Q: What does MACE-MPA-0 (machine-learned potential) give for MgZnHfO4 (space group Cm)?
A: The bulk modulus B is 144 GPa.

Task: estimate the MACE-MPA-0 (machine-learned potential) result for monoclinic Pt$_2$AuZn$_6$ (space group C2/m, #12).
Answer: bulk modulus B 113 GPa

Task: estimate the GGA-PBEsol result for HfAuN (space group R-3m).
Answer: bulk modulus B 151 GPa

Task: estimate the HSE result for BaSrPt2Al3 (space group Cm).
Answer: bulk modulus B 68 GPa